Computed values

Formula & System & Theory & Remark & Frequency ν of the softest of the three localized P modes with the host held fixed [1/cm] & P vib. freq. (fixed host, 2nd highest of 3 modes) [1/cm] & Wavenumber ν̃ of the highest of three localised phosphorus vibrations in a static lattice [1/cm] \\
\hline
subsurface phosphorus occupying an interstitial position in Si-terminated tetragonal WSi$_{2}$(112) & P in its lowest-energy position at 2.15–4.3 Å depth, 1.2 atoms nm⁻² & rev-vdW-DF2 & metastable, as a structure with a displaced host atom lies over 1 eV lower & 215 & 345 & 602 \\